{"formula": "NbO2", "sg": "C2/m", "xc": "DFT-PBEsol", "energy of formation [eV/atom]": -2.58, "expt.": "NbO2 (I): formation enthalpy -794.96 kJ/mol (single crystal, 298.15 K, oxygen bomb calorimetry)"}
{"formula": "orthorhombic Sr₂Ga₂Se₅", "sg": "Ima2, #46", "xc": "mBEEF", "remark": "doubtful: it includes the strain energy of another functional's geometry", "energy of formation [eV/atom]": -1.23}